First-principles data

reaction MoCl5(g) + 5 Zn(C2H5)2(g) → Mo(s) + 5 Zn(C2H5)Cl(g) + 5 C2H4(g) + 5/2 H2(g) / ωB97M(2) with measured sublimation enthalpies (remark: the same calculation in ωB97M-V missed its lab check) / heat of reaction at 298 K (ΔH) -1.78 eV
reaction Ru(EtCp)2(g) + 14 NH3(g) → Ru(s) + 14 HCN(g) + 23 H2(g) / ωB97M-V with measured sublimation enthalpies (remark: this method missed its lab check) / heat of reaction at 298 K (ΔH) 26.39 eV
reaction Rh(acac)3(g) + 57/4 O2(g) → Rh(s) + 9 CO2(g) + 6 CO(g) + 21/2 H2O(g), acac: acetylacetonate / ωB97M(2) with measured sublimation enthalpies (remark: the same calculation in ωB97M-V missed its lab check) / heat of reaction at 298 K (ΔH) -57.24 eV